Q: What does PBEsol give for the Lu_Pd defect in B2 PdCu in Pm3̄m (substituted fraction x = 1/16)?
A: The substitutional energy is -1.91 eV.

Task: estimate the PBEsol result for the Ru_Co defect in XA-type Mn₂CoGa (substituted fraction x = 1/8) (remark: doubtful).
Answer: substitutional energy 0.21 eV

Q: What does N12 give for the Cd_Ga defect in Y₄PdAg₂Ga in R3̄m (substituted fraction x = 1/4) (remark: doubtful: it includes the strain energy of another functional's geometry)?
A: The substitutional energy is 0.76 eV.

Q: What does HSE06 give for S substituting for P (site 4 of 5) in Nb8AsP7 in Amm2 (1 in 14) (remark: doubtful: it includes the strain energy of another functional's geometry)?
A: The substitutional energy is -0.14 eV.